At the r2SCAN level, Ba3Dy4O9 (R32) shows a Ba 5p electron count per atom (filled states) of 5.9, a DOS-weighted average of E − E_VBM over occupied Ba 5p states of -10.96 eV, a Dy 5d electron count per atom (filled states) of 1.3, a DOS-weighted average of E − E_VBM over occupied Dy 5d states of -1.88 eV, an O 2p electron count per atom (filled states) of 5.1 and a DOS-weighted average of E − E_VBM over occupied O 2p states of -1.24 eV.
At the r²SCAN+rVV10 level, CsNa2BSe3 (Pmmn) shows a Cs 5p electron count per atom (filled states) of 6.0, a DOS-weighted average of E − E_VBM over occupied Cs 5p states of -8.45 eV, a B 2p electron count per atom (filled states) of 2.3, a Se 4p electron count per atom (filled states) of 4.8 and a DOS-weighted average of E − E_VBM over occupied Se 4p states of -2.01 eV.
At the r2SCAN level, La2Ga3 (Cmcm) shows a La 5d electron count per atom (filled states) of 2.0, a La 5d-band center vs. E_F (occupied states) of -1.49 eV, a La 4f electron count per atom (filled states) of 0.1, a La 4f-band center vs. E_F (occupied states) of -1.15 eV, a Ga 4s electron count per atom (filled states) of 1.0 and a Ga 4s-band center vs. E_F (occupied states) of -6.26 eV.
According to r2SCAN, CaPd2SbH (Cmcm) has a Pd 4d electron count per atom (filled states) of 9.4, a Pd 4d-band center vs. E_F (occupied states) of -3.31 eV, a Sb 5s electron count per atom (filled states) of 1.6, a Sb 5s-band center vs. E_F (occupied states) of -10.11 eV, a Sb 5p electron count per atom (filled states) of 3.8 and a Sb 5p-band center vs. E_F (occupied states) of -3.61 eV.
According to r2SCAN, Pd2InO4 (I4_1/a) has a Pd 4d electron count per atom (filled states) of 8.4, a Pd 4d-band center vs. E_F (occupied states) of -2.89 eV, an In 5s electron count per atom (filled states) of 0.6, an In 5s-band center vs. E_F (occupied states) of -5.08 eV, an In 5p electron count per atom (filled states) of 0.7 and an In 5p-band center vs. E_F (occupied states) of -4.09 eV.
According to r2SCAN, Sr2BiScO6 (R-3) has a Bi 6s electron count per atom (filled states) of 0.9, a DOS-weighted average of E − E_VBM over occupied Bi 6s states of -8.26 eV, a Bi 6p electron count per atom (filled states) of 1.1, a DOS-weighted average of E − E_VBM over occupied Bi 6p states of -3.71 eV, a Sc 3d electron count per atom (filled states) of 1.2 and a DOS-weighted average of E − E_VBM over occupied Sc 3d states of -2.16 eV.
At the r2SCAN level, CrRh5As (P4/mmm) shows a Cr 3d electron count per atom (filled states) of 4.8, a Cr 3d-band center vs. E_F (occupied states) of -2.33 eV, a Rh 4d electron count per atom (filled states) of 8.2, a Rh 4d-band center vs. E_F (occupied states) of -2.82 eV, an As 4s electron count per atom (filled states) of 1.5 and an As 4s-band center vs. E_F (occupied states) of -12.63 eV.
At the r2SCAN level, HfPd8Al2 (Immm) shows a Hf 5d electron count per atom (filled states) of 2.7, a Hf 5d-band center vs. E_F (occupied states) of -3.25 eV, a Pd 4d electron count per atom (filled states) of 9.3, a Pd 4d-band center vs. E_F (occupied states) of -3.11 eV, an Al 3p electron count per atom (filled states) of 2.0 and an Al 3p-band center vs. E_F (occupied states) of -3.61 eV.
According to r2SCAN, Ba2MgRe2N6 (R-3m) has a Ba 5p electron count per atom (filled states) of 6.0, a DOS-weighted average of E − E_VBM over occupied Ba 5p states of -12.36 eV, a Re 5d electron count per atom (filled states) of 4.6, a DOS-weighted average of E − E_VBM over occupied Re 5d states of -3.94 eV, a N 2p electron count per atom (filled states) of 4.2 and a DOS-weighted average of E − E_VBM over occupied N 2p states of -2.39 eV.
At the r²SCAN+rVV10 level, CsRbTlBi (Imm2) shows a Tl 6p electron count per atom (filled states) of 1.8, a Bi 6s electron count per atom (filled states) of 1.7, a Bi 6s-band center vs. E_F (occupied states) of -10.27 eV, a Bi 6p electron count per atom (filled states) of 4.0 and a Bi 6p-band center vs. E_F (occupied states) of -1.43 eV.
At the r2SCAN level, La4Ir2Ag5 (P2/m) shows a La 5d electron count per atom (filled states) of 2.2, a La 5d-band center vs. E_F (occupied states) of -2.43 eV, a La 4f electron count per atom (filled states) of 0.2, a La 4f-band center vs. E_F (occupied states) of -2.20 eV, an Ir 5d electron count per atom (filled states) of 8.0 and an Ir 5d-band center vs. E_F (occupied states) of -2.51 eV.
According to r2SCAN, Ag5Mg3F12 (P-62m) has an Ag 4d electron count per atom (filled states) of 9.8, an Ag 4d-band center vs. E_F (occupied states) of -1.05 eV, a F 2p electron count per atom (filled states) of 5.8 and a F 2p-band center vs. E_F (occupied states) of -3.65 eV.